DFT results

With r²SCAN, we obtain for the (10-10) surface of YRh2Sn [P63/mmc] (3.8 Å film) a DOS near EF (about ±0.2 eV) of 0.751 states/eV per atom. With HSE06+D3, we obtain for SnPtS2Se2 [C2/m] a calculated smallest direct gap of 1.885 eV and a median photon energy of the optical transitions of 4.769 eV.